Calculated properties

Nb3S4 (P63/m) / r2SCAN meta-GGA / magnetic moment 0.00 μB/atom